| compound | system | functional | remark | result |
|---|---|---|---|---|
| NH2/NH-terminated β-Si3N4(0001) (6.0 NH2 nm⁻², 6.0 NH nm⁻²) | reaction N-Si(SiCl3)Cl2* + H → N-Si(SiCl3)Cl* + HCl (ligand's removal by a hydrogen atom; following N-H* + Si2Cl6 → N-Si(SiCl3)Cl2* + HCl; the grafted Si is bonded to one NH of the surface; SiCl3 = trichlorosilyl), 1.50 nm² cell | r2SCAN+rVV10 | - | net charge of the reacting Si atom from Bader analysis of the transition state 2.14 e; net charge of the reacting Cl atom from Bader analysis of the transition state -0.50 e; net charge of the reacting H atom from Bader analysis of the transition state 0.09 e |
| amorphous SiO2 with an areal OH density of 4.1 groups/nm² | reaction O-SiHMe2* + H2O → O-SiMe2(OH)* + H2 (co-reactant's ligand exchange; following O-H* + SiH2Me2 → O-SiHMe2* + H2; the grafted Si is bonded to one O of the surface), 1.45 nm² cell | r2SCAN+rVV10 | one patch of a glass that a learned potential made | net charge of the reacting Si atom from Bader analysis of the transition state 3.07 e |